[DFT-HSE06] hexagonal Ga12CaO19 in P6_3mc, #186: calculated band gap = 3.91 eV
[DFT-HSE06] ScRhO3 in R-3: calculated band gap = 3.47 eV
[DFT-HSE06] cubic SnCa3S4 in I4_132, #214: calculated band gap = 2.65 eV
[DFT-HSE06] cubic Hf2Ac2O7 in Fd-3m, #227: calculated band gap = 5.95 eV